DFT results

We ran hybrid DFT (HSE06) on interstitially incorporated H close to where the SiO$_2$ film meets the Si(001) substrate in model 3 (5.6 Å into the amorphous SiO2 from interface 1, bonded to 1 O at charge +1, bonded to 1 Si at charge -1) (remark: one site in one model; a metastable level; a lower state of another sort isn't counted; its depth differs with its charge; this method missed its lab check) and found that its E(0/-1) − E$_V$, with E$_V$ of Si is 0.34 eV, its E$_C$ − E$_t$ (0/-1, Si) is 0.78 eV, its thermodynamic transition level ε(0/-1) relative to the valence band maximum of amorphous SiO$_2$ is 4.11 eV and its thermodynamic transition level (0/-1), energy below the conduction band minimum of amorphous SiO$_2$ is 3.36 eV.

We ran hybrid DFT (HSE06) on interstitial H near the interfaces of HfO$_2$ over SiO$_2$ on Si(110) (2.3 Å into the amorphous HfO2 from interface 3, the second interface of SiO2 with HfO2, bonded to 1 O at charge +1, bonded to 3 Hf at charge -1) (remark: one site in one model; one charge is only metastable; this method missed its lab check) and found that its E(0/-1) − E$_V$, with E$_V$ of Si is -0.51 eV, its E$_C$ − E$_t$ (0/-1, Si) is 1.63 eV, its thermodynamic transition level ε(0/-1) relative to the valence band maximum of amorphous HfO$_2$ is 2.14 eV, its thermodynamic transition level (0/-1), energy below the conduction band minimum of amorphous HfO$_2$ is 3.41 eV, its thermodynamic transition level ε(0/-1) relative to the valence band maximum of amorphous SiO$_2$ is 2.73 eV and its thermodynamic transition level (0/-1), energy below the conduction band minimum of amorphous SiO$_2$ is 4.74 eV.